Simulation summary

Crystal & Space group & Case & Method & Remark & Result \\
\hline
SiC & P3m1 & +1.5% biaxial strain in the (11-20) plane & r2SCAN+D3(BJ)-ATM & - & energy relative to the unstrained cell 8.296 meV/atom; mean in-plane stress, positive in tension 8.443 GPa \\
Na3AuO (sodium gold oxide) & #221 & +1% biaxial strain in the (001) plane & BEEF-vdW & - & energy relative to the unstrained cell 0.662 meV/atom; mean in-plane stress, positive in tension 0.643 GPa \\
Y2Sc2AlN5 (yttrium scandium aluminum nitride) & #160 & +1% uniaxial strain along [1-100] & DFT-PBEsol & - & energy relative to the unstrained cell 1.045 meV/atom; uniaxial stress, positive in tension 2.802 GPa \\
LiInSSe & #24 & +3% uniaxial strain along [100], other dimensions held & PET-MAD-S 1.6 (machine-learned potential) & - & energy relative to the unstrained cell 3.259 meV/atom; uniaxial stress, positive in tension 1.405 GPa \\
LiSrCuF6 (lithium strontium copper fluoride) & #149 & +1.5% uniaxial strain along [1-100] & SevenNet-0 (machine-learned potential) & - & energy relative to the unstrained cell 0.336 meV/atom; uniaxial stress, positive in tension 0.505 GPa \\
AgAlS2 (silver aluminum sulfide) & #156 & +1% biaxial strain in the (10-10) plane, other dimensions held & r2SCAN+D3(BJ) & - & energy relative to the unstrained cell 2.443 meV/atom; mean in-plane stress, positive in tension 2.109 GPa \\
Ga2TaAsO8 & #65 & -3.6% biaxial strain in the (010) plane, other dimensions held & DFT-r2SCAN & - & energy relative to the unstrained cell 63.91 meV/atom; mean in-plane stress, positive in tension -30.58 GPa \\
Cd5Hg2S6Se & #44 & +2% uniaxial strain along [100] & PET-OMat-S (machine-learned potential) & - & energy relative to the unstrained cell 1.568 meV/atom; uniaxial stress, positive in tension 0.935 GPa \\
Al3As2Sb & I-4m2 & -4.5% biaxial strain in the (001) plane, other dimensions held & PET-OMat-S (machine-learned potential) & - & energy relative to the unstrained cell 49.23 meV/atom; mean in-plane stress, positive in tension -7.507 GPa \\
Pt6CdAg3 intermetallic & #6 & +2.25% biaxial strain in the (010) plane & DFT-HSE06 & doubtful & energy relative to the unstrained cell 15.37 meV/atom \\
r-BN & - & +2% biaxial strain in the (0001) plane & DFT (LDA) & - & energy relative to the unstrained cell 22.33 meV/atom; mean in-plane stress, positive in tension 21.32 GPa \\
pyrochlore Lu2Ti2O7 & Fd-3m & +0.5% uniaxial strain along [001] & PET-OMAD-S+D3(BJ) (machine-learned potential) & - & energy relative to the unstrained cell 0.288 meV/atom; uniaxial stress, positive in tension 1.632 GPa \\
Al3NAs2 & I-4m2 & +1.5% uniaxial strain along [110] & AM05 & - & energy relative to the unstrained cell 1.458 meV/atom; uniaxial stress, positive in tension 1.804 GPa \\
BeMgCd2Te4 (beryllium magnesium cadmium telluride) & #111 & +1.6% biaxial strain in the (001) plane, other dimensions held & DFT-r2SCAN & - & energy relative to the unstrained cell 4.667 meV/atom; mean in-plane stress, positive in tension 1.435 GPa \\
LaYCu2S4 (lanthanum yttrium copper sulfide) & #164 & -0.75% biaxial strain in the (11-20) plane & DFT-r2SCAN & - & energy relative to the unstrained cell 1.083 meV/atom; mean in-plane stress, positive in tension -0.839 GPa \\
Ba4Pd4Te3Se & #44 & +1% biaxial strain in the (010) plane & DFT-r2SCAN & - & energy relative to the unstrained cell 2.459 meV/atom; mean in-plane stress, positive in tension 1.357 GPa \\
BeHg3S4 & I-42m & +1% biaxial strain in the (001) plane & DFT-r2SCAN & - & energy relative to the unstrained cell 0.894 meV/atom; mean in-plane stress, positive in tension 0.634 GPa \\
Sn4Ge7Si & #156 & -3% biaxial strain in the (0001) plane & MACE-MPA-0 (machine-learned potential) & - & energy relative to the unstrained cell 17.03 meV/atom; mean in-plane stress, positive in tension -3.441 GPa \\
GaAl2As3 & P3m1 & +0.8% biaxial strain in the (11-20) plane & PET-OMat-S (machine-learned potential) & - & energy relative to the unstrained cell 1.293 meV/atom; mean in-plane stress, positive in tension 1.092 GPa \\
ZnAsS3 & #12 & +1.5% biaxial strain in the (001) plane & PET-MAD-S 1.6+D3(BJ) (machine-learned potential) & - & energy relative to the unstrained cell 4.150 meV/atom; mean in-plane stress, positive in tension 2.088 GPa \\
RuGe2 (ruthenium germanide) & #12 & -0.5% uniaxial strain along [100] & PET-MAD-S 1.6 (machine-learned potential) & - & energy relative to the unstrained cell 0.286 meV/atom; uniaxial stress, positive in tension -1.196 GPa \\
GaNbO4 (gallium niobium oxide) & #216 & +0.75% uniaxial strain along [110] & DFT-r2SCAN & - & energy relative to the unstrained cell 0.236 meV/atom; uniaxial stress, positive in tension 0.405 GPa \\
In2SnS & I-42d & +1.5% biaxial strain in the (001) plane, other dimensions held & DFT-PBEsol & - & energy relative to the unstrained cell 3.731 meV/atom; mean in-plane stress, positive in tension 1.265 GPa \\
alpha-AgGaO2 & - & -3% biaxial strain in the (0001) plane & PET-OMAD-S (machine-learned potential) & - & energy relative to the unstrained cell 21.27 meV/atom; mean in-plane stress, positive in tension -10.14 GPa \\
AlB3N4 & #115 & +3.6% biaxial strain in the (001) plane, other dimensions held & DFT-r2SCAN & - & energy relative to the unstrained cell 40.06 meV/atom; mean in-plane stress, positive in tension 24.58 GPa \\
Zr3SSe5 & #156 & -1% biaxial strain in the (0001) plane & GFN1-xTB (tight binding) & doubtful: it relaxed to a cell whose proportions differ from the given one's by over 8% & energy relative to the unstrained cell 1.508 meV/atom; mean in-plane stress, positive in tension -1.027 GPa \\
Ge2As2Te5 & #164 & -2.25% uniaxial strain along [11-20] & DFT (LDA) & - & energy relative to the unstrained cell 3.564 meV/atom; uniaxial stress, positive in tension -1.925 GPa \\
RbGeSbBr6 & P312 & +2% uniaxial strain along [0001] & DFT-PBEsol & - & energy relative to the unstrained cell 0.249 meV/atom; uniaxial stress, positive in tension 0.108 GPa \\
Pt2AgAu & P2/m & +2% biaxial strain in the (001) plane & DFT-HSE06 & doubtful & energy relative to the unstrained cell 11.98 meV/atom \\
Sc4Se3STe2 & #5 & +2% biaxial strain in the (010) plane, other dimensions held & DFT-r2SCAN & - & energy relative to the unstrained cell 9.154 meV/atom; mean in-plane stress, positive in tension 2.636 GPa \\
ordered In0.2Ga0.8P & #160 & -2% uniaxial strain along [0001] & DFT-PBEsol & - & energy relative to the unstrained cell 3.979 meV/atom; uniaxial stress, positive in tension -3.010 GPa \\
ordered Mg0.5Zn0.5O & #166 & -0.8% uniaxial strain along [0001] & DFT (LDA) & - & energy relative to the unstrained cell 0.541 meV/atom; uniaxial stress, positive in tension -2.345 GPa \\